Simulation summary

| Crystal | Symmetry | Case | Method | Remark | Result |
|---|---|---|---|---|---|
| LiBa2AgSb2 | P-6m2 | - | r2SCAN | - | average electron effective mass 0.33 m_0 |
| Sb2S2Se | R-3m | -2.25% biaxial strain in the (0001) plane | r2SCAN+D3(BJ) | doubtful | elastic strain energy 8.894 meV per atom |